First-principles data

monoclinic Sr4Au2O (#11) / r2SCAN / calculated band gap: 0.00 eV
orthorhombic Ba2BiTaO6 (#25) / AM05 (remark: doubtful: it includes the strain energy of another functional's geometry) / heat of formation: -2.39 eV atom⁻¹
triclinic Hf2NbVN4 (#2), P-1 order with 60% unlike pairs / PET-MAD-S 1.6 (machine-learned potential) / ΔE relative to the Cm configuration: -1.429 meV/atom
monoclinic V2Re2C3 (#12) / PET-OMat-S (machine-learned potential) / lowest zone-centre optic mode frequency (negative when imaginary): 35.18 1/cm
trigonal Cd4HgZnTe6 (#156) / HSE06 / calculated direct band gap: 1.069 eV
orthorhombic Ba2WO5 (#62), +1.5% biaxial strain in the (001) plane / PET-OMAD-S (machine-learned potential) / E_strain: 2.869 meV/atom / mean in-plane stress (negative in compression): 1.963 GPa
orthorhombic Nb15Co (#65), -0.8% uniaxial strain along [010] / GFN1-xTB (tight binding) / V/N: 18.4 Å³ per atom
tetragonal CS2 (#136), at 2 GPa / rVV10 / V/N: 22.0 Å³ per atom
tetragonal Mo2Co (#140) / SevenNet-0 (machine-learned potential) / bulk modulus B0: 230 GPa
cubic MoCr4Al (#216) / PBEsol+DMFT / largest screened d-shell local moment in the paramagnetic phase: 0.104 μB / maximum instantaneous local moment of a d shell: 1.936 μB / quasiparticle mass enhancement factor m*/mb: 1.224
LiHfCoGe (F-43m), on the lattice of LiHfIrGe / TASK / net magnetization: 0.00 μB per atom
orthorhombic TiTaGe2Si2 (#22) / PBEsol / bulk modulus B0: 160 GPa
Sr2CrTaO6 (Fm-3m), spins alternating (001) planes / r2SCAN0 / net magnetization: 0.00 μB per atom
hexagonal Rh3Ni (#194) / r2SCAN / electronic DOS in a window of about ±0.2 eV centered on the Fermi energy: 1.011 states/eV per atom / spin polarization P close to the Fermi level: -27.76 % / largest on-site spin moment: 1.077 μB
orthorhombic HfRuGe (#62) / PET-OMat-S (machine-learned potential) / GH: 65.86 GPa / polycrystalline Young's modulus (Hill): 175.4 GPa / relative energy vs. the P-62m polymorph: 39.93 meV/atom / Poisson's ratio from the Hill-averaged bulk and shear moduli: 0.332 / longitudinal sound speed in the polycrystalline material: 4.732 km/s / S-wave velocity of the polycrystalline material: 2.374 km/s
monoclinic FePd4Mn4 (#12) / PBEsol (remark: not the ground state) / V/N: 14.0 Å³ per atom
trigonal Cs2NaFeI6 (#164) / PBEsol / V/N: 40.4 Å³ per atom
rhombohedral ordered AlAs0.375Sb0.625 (#160), at 2 GPa / HSE06 / change in cell volume: -2.984 %
cubic Sc3PbO (#221) / SCAN / electronic DOS in a window of about ±0.2 eV centered on the Fermi energy: 0.998 states/eV per atom
orthorhombic Hf4Co2NiPd (#25) / r2SCAN / unit cell dimension a: 3.213 Å / lattice parameter b: 4.147 Å / c-axis lattice parameter: 19.59 Å / crystal density: 12.69 g cm⁻³ / mean nearest-neighbour distance: 2.623 Å
monoclinic ordered MoReS3.5Te0.5 (#6) / r2SCAN+rVV10 (remark: doubtful: it includes the strain energy of another functional's geometry) / heat of formation: -0.64 eV atom⁻¹
monoclinic Au3Ni4In2 (#12) / HSE03+SOC / electronic DOS in a window of about ±0.2 eV centered on the Fermi energy: 0.341 states/eV per atom
trigonal Zn2Al3 (#164), on the lattice of Au2Al3 / WC (remark: doubtful) / electronic DOS in a window of about ±0.2 eV centered on the Fermi energy: 0.439 states/eV per atom
TaRhCo4 (F-43m) / r2SCAN (remark: doubtful) / longitudinal sound speed in the polycrystalline material: 5.434 km/s / S-wave velocity of the polycrystalline material: 2.687 km/s / Debye temperature ΘD from the average sound velocity: 388.9 K
tetragonal Ta3Cr4 (#139) / MACE-MPA-0 (machine-learned potential) / V/N: 14.6 Å³ per atom
CsTlRuF6 (F-43m) / SOGGA11 (remark: doubtful: it includes the strain energy of another functional's geometry) / heat of formation: -1.85 eV atom⁻¹
orthorhombic MgCu2O3 (#59), +1% uniaxial strain along [100], other dimensions held / PET-OMAD-S (machine-learned potential) / E_strain: 0.898 meV/atom / uniaxial stress σ (positive in tension): 2.902 GPa
orthorhombic SrLaVO4 (#63) / PBEsol / V/N: 13.1 Å³ per atom
CuMg5 (P4/mmm) / r2SCAN+SOC (remark: doubtful) / electronic DOS in a window of about ±0.2 eV centered on the Fermi energy: 0.333 states/eV per atom
rhombohedral SrB2PbO6 (#148), +3% biaxial strain in the (0001) plane / MACE-MPA-0 (machine-learned potential) / V/N: 13.5 Å³ per atom
orthorhombic MgHf4N5 (#71) / PBEsol / V/N: 11.2 Å³ per atom
Zn2SnPbW2O12 (P-3) / PET-MAD-S 1.6 (machine-learned potential) / single-crystal elastic constant C44: 61.57 GPa / Poisson's ratio from the Hill-averaged bulk and shear moduli: 0.347 / longitudinal sound speed in the polycrystalline material: 5.779 km/s / S-wave velocity of the polycrystalline material: 2.800 km/s / Debye temperature ΘD from the average sound velocity: 415.4 K